Calculated properties

| compound | case | functional | remark | mean F-Hf ICOHP for added F bonded to 2 Hf [eV] | ICOBI_avg (F–Hf) for added F with 2 F–Hf bonds |
|---|---|---|---|---|---|
| initially bare amorphous HfO2, after adsorbing 15.1 HF per nm² | 1.20 nm² cell | r²SCAN+rVV10 | a rebuilt layer, which a real surface needn't reach; from a provisional projection; one patch of a glass that a learned potential made | -3.71 | 0.38 |